DFT results

Hg3Zn5S8 (space group P3m1, trigonal), lead-on-mercury substitution (Pb_Hg) (site 3 of 3), substituted fraction x = 1/9 by DFT-LDA => calculated widest gap near the Fermi level 0.580 eV, calculated gap between filled and empty levels 0.580 eV
(100) ZrO2 surface (space group P42/nmc, tetragonal), film 7.2 angstroms in thickness by HSEsol => calculated smallest direct gap 5.095 eV [observed: ZrO2 (tetragonal, P42/nmc): smallest direct gap 5.87 eV (film, nanostructure, 5 nm layers in Al2O3 nanolaminate, Al2O3 absorption subtracted, optical transmission and reflection)]
TiNbSi4 (space group Amm2, orthorhombic), neutral silicon vacancy defect (Vac_Si) (site 2 of 4), 30-site supercell, all Δμ = 0 relative to the elemental phases by DFT (PBE) => formation energy -0.19 eV
NbS2 (space group P63/mmc, hexagonal), atomically thin sheet, 3 monolayers by DFT-LDA => work function 6.39 eV
TiS2 (space group P-3m1, trigonal), atomically thin sheet, 3 monolayers by PBE+D3(BJ) => cleavage energy 0.56 J/m²
Sn4Se3S5 (space group Cm, monoclinic) by PBE+D3(BJ) => mean distance from Sn to its 6 nearest neighbours 2.635 Å
Ru, (0001)-cut slab, ~9 Å thick, outermost Ru replaced by Pd by DFT (PBE) => calculated band gap 0.00 eV
InAl3O6 (space group R3, rhombohedral), neutral indium on the aluminum site (In_Al) (site 2 of 3), 40-site supercell, all Δμ = 0 relative to the elemental phases by DFT (PBEsol) (remark: doubtful) => formation energy 4.13 eV
(010) BaSnS2 surface (space group P21/c, monoclinic), film 11.9 angstroms in thickness by AM05 => electron affinity 1.56 eV
(110) SnS2 surface (space group I-42d, tetragonal), film 7.6 angstroms in thickness by DFT (PBE) => calculated band gap 1.32 eV [observed: bulk SnS2 (CdI2 type, berndtite, P-3m1): band gap 2.2 eV]
HfTiSi2, (100)-cut slab, ~7 Å thick, indexed on the ordered crystal's axes, outermost Ti replaced by Zr by DFT (PBEsol) => mean distance to the nearest neighbour 2.499 Å, height between the outermost atoms 5.717 Å, distance from a replaced site to the nearest atom of the rest of the film 2.608 Å
Hf2AlRu3 (space group P-3m1) by DFT-LDA => volume 15.0 Å³ per atom
2H-WS2 (space group P63/mmc) by PBE0@PBE => calculated band gap 2.12 eV [observed: band gap 1.35 eV (indirect, bulk)]
(001) Ni3Al4 surface (space group C2/m, monoclinic), film 12.4 angstroms in thickness by MACE-MPA-0 (machine-learned potential) => surface energy 1.88 J/m²
Ta3NbP4 (space group C2, monoclinic) by DFT (PBE) => volume 15.9 Å³ per atom
Cd2Hg2TeSe3 (space group P3m1, trigonal) by Stillinger-Weber (force field) => elastic constant C44 20.19 GPa, highest zone-centre vibration of the computed cell 242.4 cm⁻¹, energy of mixing from CdHgTe2 and CdHgSe2 in the P3m1 structure 6.460 meV/atom
InGa2AlO6 (space group Cm, monoclinic) by DFT-LDA (remark: doubtful: it includes the strain energy of another functional's geometry) => energy of mixing from Ga3AlO6 and In3AlO6 in the Cm structure -6.383 meV/atom
SnSb2S2Te2 (space group R3m), neutral Sn vacancy, 28-atom cell by optB88-vdW => calculated widest gap near the Fermi level 0.373 eV, calculated gap between filled and empty levels 0.000 eV
(010) PtPdGe2 surface (space group P21/m, monoclinic), film 5.5 angstroms in thickness by DFT (PBEsol) => surface energy 1.38 J/m²
Nb4As3P (space group Cm, monoclinic) by rev-vdW-DF2 => density of states within about 0.4 eV of the Fermi level 0.285 states/eV per atom
Lu2GeSiO7 (space group Cm) by r2SCAN meta-GGA => mean electron effective mass 0.44 electron masses
Sb2Se3, neutral antimony vacancy defect (Vac_Sb) (6-fold site) in a sheet, cell size N_atoms = 30 by DFT (PBEsol) => work function 5.21 eV
SrCaCd4Sb4 (space group C2/m, monoclinic) by r2SCAN meta-GGA => calculated smallest direct gap 0.552 eV
Ga6SeS5, atomically thin sheet by HSE06@PBE (remark: doubtful) => electron affinity 3.34 eV
fcc Ir (space group Fm-3m), (110) surface, 4.1 Å film by r2SCAN+rVV10 (remark: doubtful) => density of states within about 0.2 eV of the Fermi level 1.657 states/eV per atom
HfGe2SiO8 (space group Pm) by DFT (PBEsol) => mean distance from Ge to its 6 nearest neighbours 1.905 Å
(100) SnSi surface (space group Pmma, orthorhombic), 6.4-Å-thick slab passivated with hydrogen by DFT-LDA => surface energy relative to the bulk and H2 molecules 0.101 J/m²
Mo3Ag2 (space group C2/m), (100) surface, 6.8 Å film by PET-OMAD-S (machine-learned potential) => surface energy 2.75 J/m²
(0001) corundum-type Ga2O3 surface, film 6.7 angstroms in thickness by DFT (PBEsol) => ionization potential 7.20 eV
TaMo3S8, atomically thin sheet by revPBE (remark: doubtful) => density of states within about 0.4 eV of the Fermi level 0.307 states/eV per atom
(110) CaF2-type NiSi2 surface, film 7.7 angstroms in thickness by DFT (PBE) => mean distance to the nearest neighbour 2.334 Å, distance between the film's outermost nuclei 5.753 Å, shortest distance between two atoms 2.295 Å
Pt2CuAl (space group P4/mmm, tetragonal) by optB88-vdW => density of states within about 0.4 eV of the Fermi level 0.206 states/eV per atom